First-principles data

Compound; System; Theory; Remark; Charge state stable throughout the bixbyite In2O3 bandgap [e]
an O vacancy near the interface of amorphous Al2O3 on bixbyite In2O3(001); 5.2 Å into the amorphous Al2O3 from interface 1, at a site bonded to 3 Al; r2SCAN; "one site in one model; shallow levels aren't counted; a nearby site is lower; a lower state of another sort isn't counted; a lower structure may be missing"; 2